Simulation summary

| compound | case | method | remark | change in transition-state energy from the clean surface, with both energies relative to the gas [eV] |
|---|---|---|---|---|
| the reaction MoF6* → MoF5* + F* on Mo(110) precovered with 14.3 Al per nm² | 1.12 nm² cell | RPBE//rev-vdW-DF2 | the saddle is mainly another motion than the bond's breaking; the clean surface's value is doubtful; it binds differently on the clean surface | -1.11 |
| reaction HCOOH* → HCO* + OH* on Ru(0001) precovered with 1.3 hfac per nm² | 1.59 nm² cell, hfac: hexafluoroacetylacetonate | r2SCAN+rVV10//rev-vdW-DF2 | the same calculation in rev-vdW-DF2 missed its lab check on clean surfaces' barriers; the clean surface's cell may differ in width | -0.14 |
| CH₃OH* → CH₃O* + H* on Rh(111) with 2.5 Me-amd per nm² | 1.57 nm² cell, Me-amd: N,N'-dimethylacetamidinate | optB88-vdW//rev-vdW-DF2 | the same calculation in rev-vdW-DF2 missed its lab check on clean surfaces' barriers; it binds differently on the clean surface; the clean surface's cell may differ in width | -0.19 |
| the reaction N2H4* → 2 NH2* on Ir(211) precovered with 1.6 (EtCp) per nm² | 1.82 nm² cell | rev-vdW-DF2 | this method missed its lab check on clean surfaces' barriers; the clean surface's cell may differ in width | 0.43 |